Q: What does r2SCAN give for TaNb3C5 (space group Cm)?
A: The ρ is 7.890 g/cc, the mean NN distance is 2.153 Å, the a-axis lattice constant is 9.982 Å, the b is 4.385 Å, the c-axis length is 7.058 Å and the β (conventional cell) is 134.9 degrees.

Task: estimate the HSE06 result for Mg3BeCd2Se6 (space group P1).
Answer: ρ 4.275 g/cc, mean NN distance 2.442 Å, a-axis lattice constant 7.169 Å, b 7.167 Å, c-axis length 7.197 Å and mean nearest-neighbour (NN) distance of beryllium for a coordination number of 4 2.280 Å

Q: What does r2SCAN give for Cu6Se3SCl4 (space group R3)?
A: The ρ is 4.338 g/cc, the mean NN distance is 2.257 Å, the a-axis lattice constant is 11.95 Å, the c-axis length is 7.353 Å, the mean nearest-neighbour (NN) distance of selenium for a coordination number of 3 is 2.287 Å and the mean nearest-neighbour (NN) distance of sulfur for a coordination number of 3 is 2.151 Å.

Q: What does r2SCAN give for Ba3Rh3Cu2IrSn6 (space group F222)?
A: The ρ is 7.943 g/cc, the mean NN distance is 2.793 Å, the a-axis lattice constant is 6.433 Å, the b is 11.50 Å, the c-axis length is 19.81 Å and the mean nearest-neighbour (NN) distance of iridium for a coordination number of 4 is 2.643 Å.

Task: estimate the r2SCAN result for Ca3PbCu4As4F4 (space group I4mm).
Answer: ρ 5.838 g/cc, mean NN distance 2.387 Å, a-axis lattice constant 5.544 Å, c-axis length 17.72 Å, mean nearest-neighbour (NN) distance of calcium for a coordination number of 4 2.291 Å and mean nearest-neighbour (NN) distance of lead for a coordination number of 4 2.737 Å

Task: estimate the r2SCAN result for HfZr2Pt3Al3 (space group Amm2).
Answer: ρ 10.78 g/cc and mean nearest-neighbour (NN) distance of zirconium for a coordination number of 11 2.995 Å

Task: estimate the r2SCAN result for Cd3Y3PtCu2 (space group P-62m).
Answer: ρ 8.009 g/cc, mean NN distance 2.834 Å, a-axis lattice constant 7.402 Å, c-axis length 4.047 Å and mean nearest-neighbour (NN) distance of cadmium for a coordination number of 12 3.124 Å

Q: What does r2SCAN give for Zr2RuRh (space group Amm2)?
A: The ρ is 9.005 g/cc, the mean NN distance is 2.695 Å, the a-axis lattice constant is 4.442 Å, the b is 3.283 Å, the c-axis length is 19.55 Å and the mean nearest-neighbour (NN) distance of rhodium for a coordination number of 11 is 2.928 Å.